Simulation summary

Task: estimate the r2SCAN result for Na<sub>2</sub>NbF<sub>7</sub> (C2/c, No. 15).
Answer: volume 13.0 Å³ per atom